- KCr4O8 (space group I4/m), neutral N interstitial, 26-atom cell, from the pure elements: DFT-PBEsol defect formation enthalpy ΔH_f 3.35 eV